First-principles data

## Cu2WTe4 (I-42m)
r²SCAN results
formation energy: -0.09 eV/atom

## cubic Co$_2$Ta$_4$C(110) surface (Fd$\bar{3}$m, No. 227)
r²SCAN results
surface energy: 3.15 J/m2

## SbSe2 (C2/m)
optB86b-vdW results
volume: 27.0 Å³/atom

## tetragonal ordered Hg$_{0.8}$Cd$_{0.2}$Se (I$\bar{4}$m2, No. 119)
r2SCAN+rVV10 results
net magnetic moment: 0.00 μB/atom

## Ni7Si (Fm-3m)
GGA-PBEsol results
bulk modulus: 236 GPa

## HoAl3 (P63/mmc)
r²SCAN results
formation energy: -0.46 eV/atom

## orthorhombic WSiO$_4$ (Cmcm, No. 63)
r2SCAN+U results
net magnetic moment: 0.00 μB/atom

## cubic NiFeSb$_6$ (Pn$\bar{3}$, No. 201)
r²SCAN results
density: 7.46 g/cm³
energy above competing phases: -10 meV/atom
cohesive energy: 3.16 eV/atom
states at Fermi level: 0.00 per eV per atom
measured: Fe0.5Ni0.5Sb3 (alloy, skutterudite, Im-3): density = 7.47 g/cm³ (298 K, X-ray density)

## tetragonal ZnPd$_2$Hf (I4/mmm, No. 139)
r²SCAN results
density: 12.03 g/cm³
cohesive energy: 4.71 eV/atom
states at Fermi level: 0.272 per eV per atom

## quaternary Heusler AlCoFeTi(100) surface, no spin
r²SCAN results
remark: may be polar
surface energy: 3.42 J/m2

## orthorhombic NiZrSb (Pnma, No. 62), compare: mixture
GGA-PBEsol results
volume in PBEsol: 17.39 Å³ per atom
formation energy in PBEsol: -0.707 eV per atom

## monoclinic KSbO$_2$(010) surface (C2/c, No. 15)
r2SCAN+rVV10 results
ionization energy: 4.06 eV

## monoclinic ZrTeO$_4$ (P2$_1$/c, No. 14)
r²SCAN results
static dielectric constant: 29.4

## Sr8Bi3AsTe2 (C2)
HSE results
theoretical band gap: 1.63 eV

## Al47PbSi16 (I4/mmm)
r²SCAN results
net magnetic moment: 0.00 μB/atom

## tetragonal Ru$_4$GdCsSi$_4$ (P4/mmm, No. 123)
r²SCAN results
volume: 20.8 Å³/atom

## rhombohedral TaScC$_2$ (R$\bar{3}$m, No. 166)
r²SCAN results
shear modulus: 189 GPa
Young's modulus: 450 GPa

## tetragonal ordered CdSn$_{0.5}$Ge$_{0.5}$N$_2$ (I$\bar{4}$, No. 82)
r²SCAN results
shear modulus: 60 GPa
Young's modulus: 159 GPa

## Th13N14 (P-1)
r²SCAN results
volume: 17.3 Å³/atom

## tetragonal Al$_6$W$_{24}$BaB$_{24}$ (P$\bar{4}$2m, No. 111)
r²SCAN results
volume: 11.7 Å³/atom

## RuV(BO3)2 (R-3), neutral O vacancy
r²SCAN results
change of the net moment by a vacancy: 0.00 μB

## hexagonal Th$_2$Y(21$\bar{3}$0) surface (P6/mmm, No. 191)
r²SCAN results
surface energy: 1.25 J/m2

## tetragonal Ga$_6$La(201) surface (P4/nbm, No. 125)
r²SCAN results
surface energy: 0.71 J/m2

## cubic WTa (Fd$\bar{3}$m, No. 227)
r²SCAN results
bulk modulus: 259 GPa